Within MACE-MPA-0+D3(BJ) (machine-learned potential), a neutral Sc vacancy (site 1 of 2) in Sc3In2N5 [R-3m] (30-atom cell, from the pure elements) is found to have a defect formation enthalpy ΔHf of 6.77 eV.

A (001) slab of orthorhombic Mo2Si6W [C222] (6.6 Å film) was studied in revPBE, where its work function equals 4.37 eV.

Within HSE06@PBE, a neutral Bi-on-Sb antisite in a sheet of BiSbTe3 (20-atom cell) is found to have a computed gap between the highest occupied and lowest unoccupied levels of 1.240 eV.

rhombohedral CoCr2FeO6 [R3] was studied in PBEsol+U, where its maximum spin magnetic moment on a single atom equals 4.314 Bohr magnetons.

Within PET-OMat-S (machine-learned potential), rhombohedral ordered Cd0.4Zn0.6S [R3m] is found to have a formation enthalpy of -0.72 eV per atom.

Within r²SCAN, the (0001) surface of HfNi3 [P63/mmc] (12.9 Å film) is found to have a work function of 4.75 eV.

Within GGA-PBEsol, monoclinic AlGaN7Sc4Y [Cm] is found to have a conduction-band effective mass of 0.32 m₀.

PbGe2Si3C3Sn3 [Cm] was studied in MS2 (remark: doubtful: it includes the strain energy of another functional's geometry), where its alloy formation enthalpy from the Cm parent compounds GeSiCSn and PbSiCSn equals 64.73 meV atom⁻¹.

monoclinic ordered BiSbS1.5Te1.5 [Cm] was studied in PBE+D3(BJ), where its unit cell dimension a equals 7.163 angstrom, its b-axis lattice constant equals 4.136 angstrom and its c equals 19.17 angstrom.

triclinic Al5Mo [P-1] was studied in r²SCAN, where its unit cell dimension a equals 4.904 angstrom, its b-axis lattice constant equals 4.904 angstrom and its c equals 9.178 angstrom.

Within LDA, monoclinic ordered AlAs0.25P0.75 [Pm] (remark: doubtful) is found to have a conduction-band effective mass of 0.18 m₀.

Within PET-OMat-S+D3(BJ) (machine-learned potential), a 2D form of rhombohedral ordered GaTe0.5Se0.5 [R3m] (3 layers) is found to have a cleaving energy of 0.31 J m⁻².

A (010) slab of monoclinic Al5InP6 [Cm] (17.6 Å film) was studied in GGA-PBE, where its valence band maximum below the vacuum level equals 5.63 eV.

Within GGA-PBE, a (010) slab of monoclinic Al2GeO7Si [Cm] (11.8 Å film) (remark: doubtful: it includes the strain energy of another functional's geometry) is found to have a surface energy σ of 1.54 J m⁻².

Within GGA-PBEsol, a (11-20) slab of rhombohedral AlBN2 [R3m] (7.1 Å film) is found to have a computed energy band gap of 1.98 eV.

Within r2SCAN+D3(BJ), a 2D form of rhombohedral Sb2Se2Te [R3m] (2 layers) (remark: doubtful) is found to have a valence band maximum below the vacuum level of 5.48 eV.

A (110) slab of B1 AlN (7.2 Å film) was studied in PBE+D4, where its valence band maximum below the vacuum level equals 4.63 eV. Measurements on AlN (P63mc) find an ionisation energy of 9.5 eV (air-exposed epitaxial film, unchanged after sputter and anneal, synchrotron ARUPS).

Within GGA-PBEsol, trigonal AlF9In2 [P-3m1] is found to have a formation enthalpy of -2.84 eV per atom.

rhombohedral ordered Mg0.2Zn0.8S0.2Se0.8 [R3m] was studied in LDA, where its computed lowest direct bandgap equals 1.087 eV.

Within LDA, a (0001) slab of hcp Ag [P63/mmc] (7.0 Å film) (remark: doubtful) is found to have a density of electronic states g(E) within roughly 0.2 eV on either side of the Fermi level of 0.305 states/eV per atom.

The O_i[0] defect in orthorhombic AlGa2N3 [Imm2] (30-atom cell) was studied in GGA-PBEsol, where its largest displacement of a host atom equals 0.609 angstrom.

The V_La[0] defect (site 2 of 2) in orthorhombic AuLa4LiO8 [Cmmm] (28-atom cell, from the pure elements) was studied in MACE-MPA-0 (machine-learned potential), where its defect formation enthalpy ΔHf equals 11.92 eV.

bcc Ta was studied in EAM (force field), where its polycrystalline longitudinal sound velocity equals 4.121 km s⁻¹, its polycrystalline shear wave velocity equals 2.022 km s⁻¹ and its Debye temperature from elastic constants equals 257.9 K. In the lab, it shows a longitudinal speed of sound of 4.1 km/s (polycrystal, 293 K), a transverse speed of sound of 2036 m/s (293 K) and a Debye temperature of 240 K (calorimetric, limit at 0 K).

The Ge_i[0] defect in phenacite-type Ge3N4 (42-atom cell) was studied in GGA-PBEsol (remark: doubtful: the moment doesn't fit the electron count, so bands are partly filled on this k-mesh), where its total spin magnetic moment of the cell equals 0.778 Bohr magnetons and its maximum spin magnetic moment on a single atom equals 0.252 Bohr magnetons.

triclinic ordered In1.5Ga0.5Se2.5S0.5 [P1] was studied in LDA, where its mean atomic volume equals 23.4 Å3/atom.

Within GGA-PBE, a (010) slab of MnP-type AsCr (3.6 Å film) is found to have a density of electronic states g(E) within roughly 0.4 eV on either side of the Fermi level of 0.615 states/eV per atom, a spin polarisation near the Fermi level of 31.72 % and a maximum spin magnetic moment on a single atom of 2.607 Bohr magnetons.

Within GGA-PBEsol, rhombohedral Cu3LiO2 [R-3m] is found to have a unit cell dimension a of 5.912 angstrom and a c of 7.351 angstrom.

A (100) slab of tetragonal AlNaSi [P4/nmm] (12.3 Å film) was studied in RPBE (remark: doubtful: it includes the strain energy of another functional's geometry), where its surface energy σ equals 0.52 J m⁻².

Within vdW-DF-cx, orthorhombic GeHfO8Sn2 [Immm] is found to have a formation enthalpy of -2.22 eV per atom.

Within r²SCAN, trigonal AgAl [P3m1] is found to have a density of electronic states g(E) within roughly 0.4 eV on either side of the Fermi level of 0.295 states/eV per atom.

Within r²SCAN, the Mg_Ga defect (site 1 of 2) in orthorhombic AlGa2Sb3 [C2221] (12.5% Mg) is found to have a unit cell dimension a of 6.145 angstrom, a b-axis lattice constant of 18.64 angstrom, a c of 6.163 angstrom, an average distance from the dopant site to its 4 nearest neighbors of 2.758 angstrom and a relative variation of the volume per atom of 1.224 %.

orthorhombic FeMnSeTe [Pmm2] was studied in PBE+D3(BJ), where its density of electronic states g(E) within roughly 0.2 eV on either side of the Fermi level equals 0.506 states/eV per atom, its mean Fermi velocity ⟨vF⟩ equals 3.697 10⁵ m/s, its spin polarisation near the Fermi level equals 24.00 % and its maximum spin magnetic moment on a single atom equals 2.163 Bohr magnetons.